DFT results

cubic Y2O3 (Ia-3), Ge on Y's site next to interstitial O, charge +2, spin 1/2, on the Y site with 6 O at a mean 2.28 Å, about C1 symmetry, nucleus: Y with 7 O at 2.23 to 2.54 Å, 2.26 Å from the atom with the most spin
functional: HSE
remark: the isotropic part lacks core polarization
principal ⁸⁹Y hyperfine value (smallest in size): 5.44 MHz
principal ⁸⁹Y hyperfine value (middle in size): 5.56 MHz
principal ⁸⁹Y hyperfine value (largest in size): 6.13 MHz

monoclinic HfO<sub>2</sub> (No. 14), N<sub>O</sub>-Y<sub>Hf</sub> complex, charge -1, spin 1/2, on the O site with 4 Hf at a mean 2.20 Å, about C1 symmetry, nucleus: Y with 6 O at 2.14 to 2.32 Å and 1 N at 2.45 Å, part of the defect, 2.45 Å from the atom with the most spin
functional: HSE
remark: this charge is never the stable one; the isotropic part lacks core polarization
principal ⁸⁹Y hyperfine value (smallest in size): -11.0 MHz
principal ⁸⁹Y hyperfine value (middle in size): -11.1 MHz
principal ⁸⁹Y hyperfine value (largest in size): -29.0 MHz